Compound  Symmetry  Method  Remark  Result
brucite-type FeH₂O₂  -  derived from the RPA on the spins' coupling (on r2SCAN+U's orbitals)  too small to rank the orders  energy gain of the best antiparallel spin arrangement over parallel alignment in the random phase approximation 0.0 meV per magnetic atom
O₅Sc₂Ti  Cmc2₁, orthorhombic  evGW0 from r2SCAN  -  smallest direct gap from eigenvalue self-consistent GW0 6.07 eV